Simulation summary

Q: What does PBEsol give for FeCoPtNi (No. 47) (-1% axial strain in the [010] direction)?
A: The mean atomic volume is 12 Å³ per atom.

Task: estimate the rev-vdW-DF2 result for W₃TaSi₅ (No. 8).
Answer: DOS near EF (about ±0.2 eV) 0.380 states/eV per atom

Q: What does PBEsol give for BaSrHf2O6 (P4/mmm)?
A: The cell length a is 5.835 Å, the lattice parameter c is 4.124 Å, the theoretical density is 8.018 g/cc, the mean nearest-neighbor separation is 2.232 Å, the shortest bond length from O to its first coordination sphere is 2.062 Å and the longest O bond length in the first coordination shell is 2.063 Å.

Q: What does BLYP give for Sr₂CdFeO₄ (No. 139) (-0.8% (100) biaxial strain)?
A: The DOS near EF (about ±0.2 eV) is 0.550 states/eV per atom, the degree of spin polarisation around EF is -71.22 % and the highest spin moment of any atom is 2.520 μ_B.

Task: estimate the PBE result for Zr8O13 (R-3).
Answer: hole eff. mass (directional harmonic avg.) 0.658 m_0, Voigt–Reuss–Hill shear modulus 60.18 GPa, modulus of elasticity (Hill average) 158.4 GPa, elastic stiffness c11 224.2 GPa and elastic stiffness c12 110.9 GPa

Task: estimate the PBEsol result for ordered W₀.₅Mo₀.₅Si₂ (No. 3).
Answer: shortest bond length from W to its first coordination sphere 2.570 Å and longest W bond length in the first coordination shell 2.666 Å

Task: estimate the PET-MAD-S 1.6 (machine-learned potential) result for BAlAsSb (No. 156).
Answer: Voigt–Reuss–Hill shear modulus 35.37 GPa, modulus of elasticity (Hill average) 90.35 GPa, elastic stiffness c11 90.67 GPa, elastic stiffness c12 36.77 GPa, elastic stiffness c13 51.06 GPa and elastic stiffness c33 193.4 GPa

Task: estimate the PBE+D4 result for AlBAs2 (R3m).
Answer: computed VBM–CBM gap 0.5 eV

Task: estimate the PBEsol result for ordered Mg₀.₅Zn₀.₅Al₂O₄ (No. 216).
Answer: formation energy per atom -2.9 eV atom⁻¹

Q: What does LDA give for TiS₂ (No. 164)?
A: The lowest ω_opt(Γ) (< 0 if imaginary) is 193.5 1/cm.

Q: What does PBE+D3(BJ) give for HgPbF₆ (No. 123)?
A: The formation energy per atom is -1.6 eV atom⁻¹.

Q: What does PET-OMat-S (machine-learned potential) give for ordered AlP₀.₂₅Sb₀.₇₅ (No. 25) (+1% (001) biaxial strain)?
A: The strain energy is 1.373 meV/atom and the average in-plane stress (σxx + σyy)/2 (tensile > 0) is 0.811 GPa.